Computed values

- H/Ge(111) at a coverage of one H on every top-layer Ge atom, etch step (*Ge)2GeF2 + HF(g) → (*Ge)GeF3 + *GeH (HF breaking the Ge-Ge back bond; once the site has reacted with 1 HF), 1.25 nm² cell: RPBE//r2SCAN+rVV10 (remark: not checked against measurements) ΔE_ads prior to reaction (< 0 when bound) -0.17 eV, reaction energy from separated reactants to product 0.26 eV
- H-covered Si(100)-(2×1) at 1 ML (one H per dimer atom), reaction Si-H* + Si(OEt)4 → Si-Si(OEt)3* + EtOH (ligand exchange on a hydrogen-ended surface), 1.18 nm² cell: HSE06-D3(BJ)//r2SCAN+rVV10 (remark: not checked against measurements) adsorption energy of the reactant before it reacts (negative values mean binding) -0.71 eV, overall reaction energy, from separated reactants to separated products 0.40 eV, energy of the separated products relative to the separated reactants, at the best site found 0.33 eV, reaction energy from separated reactants to adsorbed products, before desorption 0.05 eV, product desorption energy 0.35 eV